Calculated properties

| crystal | symmetry | case | method | remark | result |
|---|---|---|---|---|---|
| hexagonal RbC | No. 189 | on the lattice of CsC | WC | - | theoretical E$_g$^dir 3.359 eV |
| rhombohedral SnPb$_3$STe$_3$ | No. 160 | +1% uniaxial strain along [0001] | AM05 | - | volume per atom 31.1 Å3/atom |
| tetragonal Ag$_2$Mn | No. 129 | - | DFT-PBEsol | not the ground state | Debye temperature from elastic wave velocities 296.6 K |
| Cu2GeTe3 | Imm2 | -2.25% uniaxial strain along [001] | optB86b-vdW | - | density of states N(E) averaged over approximately E$_F$ ± 0.2 eV 0.187 states/eV per atom |
| tetragonal AcSBr | No. 129 | - | r²SCAN+SOC | doubtful | m$_h$* (harmonic average over directions) 0.956 m_0 |
| cubic Al$_3$Mn$_5$ | No. 229 | - | MACE-MPA-0 (machine-learned potential) | - | G$_{VRH}$ 66.22 GPa; Young's modulus (Voigt–Reuss–Hill average) 164.9 GPa; C11 141.3 GPa; C12 90.89 GPa; C44 123.5 GPa; Poisson's ratio (Hill) 0.245 |
| cubic GaZnSc$_2$ | No. 225 | - | HSEsol | - | theoretical band gap 0.00 eV |
| cubic Ir$_3$Cr | No. 221 | - | optB88-vdW | - | magnetic moment per atom 0.30 μ_B/atom |
| Ti5Ir | Cmmm | - | DFT-r2SCAN | - | formation energy -0.38 eV/atom |
| Zr2MoAu | Fm-3m | +3% biaxial strain in the (001) plane, other dimensions held | DFT (LDA) | - | density of states N(E) averaged over approximately E$_F$ ± 0.2 eV 0.839 states/eV per atom; mean Fermi velocity ⟨v$_F$⟩ 3.787 10⁵ m/s |
| PdNi2Tl | P4/mmm | - | DFT-HSE06 | - | density of states N(E) averaged over approximately E$_F$ ± 0.2 eV 0.334 states/eV per atom; spin polarization P close to the Fermi level -18.17 %; maximum atom-resolved spin moment 0.926 Bohr magnetons |
| Y3AuAg2 | P-3m1 | - | BEEF-vdW | - | volume per atom 24.2 Å3/atom |
| monoclinic Cu$_4$LiNa$_3$S$_4$ | No. 12 | - | DFT-HSE06 | - | formation energy -0.80 eV/atom |
| Cs2NaInI4 | P2/m | - | DFT-PBEsol | without LO-TO splitting | ω$_{max}$(Γ) 109 cm⁻¹ |
| orthorhombic RhV | No. 65 | +4.5% biaxial strain in the (100) plane, other dimensions held | SevenNet-0 (machine-learned potential) | - | strain energy 70.46 meV atom⁻¹; mean in-plane stress (negative in compression) 16.46 GPa |
| orthorhombic Pt$_2$Ta | No. 71 | - | DFT-PBEsol | - | minimum optical phonon frequency ω$_{min}$ at the Γ point (imaginary modes negative) 109.4 cm⁻¹; electron-phonon interaction constant lambda 0.398; electron mean free path (EMFP) at 300 K 9.346 nm |
| rhombohedral Ga$_2$Al$_5$As$_5$Bi$_2$ | No. 160 | - | vdW-DF-cx | doubtful: it includes the strain energy of another functional's geometry | formation energy -0.27 eV/atom |
| trigonal Al$_3$Cu$_2$Mo$_3$ | No. 156 | - | PET-OMat-S (machine-learned potential) | - | C44 46.49 GPa; Poisson's ratio (Hill) 0.344; aggregate compressional wave velocity V$_P$ 5.529 km s⁻¹; S-wave velocity of the polycrystalline material 2.699 km s⁻¹; Debye temperature from elastic wave velocities 361.5 K |
| MgTiPd2 | Fm-3m | on the lattice of MgHfPd2 | DFT-r2SCAN | - | theoretical band gap 0.00 eV |
| orthorhombic AlCoNi | No. 63 | - | DFT-HSE06 | - | theoretical band gap 0.00 eV |
| tetragonal PdPtAgTa | No. 119 | - | HISS | - | theoretical band gap 0.00 eV |
| Cd4Zn3S6Se | R3m | at 4 GPa | DFT-PBEsol | - | minimum optical phonon frequency ω$_{min}$ at the Γ point (imaginary modes negative) 21.19 cm⁻¹ |
| rhombohedral Ag$_4$CaP$_2$ | No. 166 | - | DFT-HSE06 | - | volume per atom 19.0 Å3/atom |
| In4AlSb3P2 | Cm | +0.5% biaxial strain in the (001) plane | r²SCAN+D4 | - | volume per atom 29.7 Å3/atom |